First-principles data

* Ge₃TeSe₂ [P3m1], tellurium-site vacancy (V(Te)), in the growth that favours it most: r2SCAN+rVV10 with HSE06 band edges (remark: further charges may be stable) formation energy at the VBM for charge state +2 1.87 eV, formation energy at the VBM for charge state 0 1.45 eV, formation energy at the VBM for charge state -1 1.45 eV, formation energy at the VBM for charge state -2 1.45 eV